Simulation summary

* monoclinic ZrO2 in P21/c, Mn on Zr's site, charge -1, spin 2, about C1 symmetry, nucleus: Zr with 7 O at 2.06 to 2.31 Å, 3.3 Å from the atom with the most spin: r²SCAN on HSE06 geometries (remark: not checked against measurements) quadrupole interaction constant eQV_zz/h for zirconium-91 -27.3 MHz